(OH + H)/Si(100)-(2×1) (one pair per dimer, all OH on one side of the row, then OH → Cl at 3.4 nm⁻²), recoil ejection of Cl from the surface, kick along the outward normal to the Cl atom, which has 1 Cl-Si bond to the surface and is outermost, 1.18 nm² cell at 0 K by r2SCAN molecular dynamics (remark: this method missed its lab check on differences between elements' cohesive energies) -> recoil energy at the ejection threshold 4.97 eV, ratio of threshold recoil energy to frozen-atom removal energy 1.21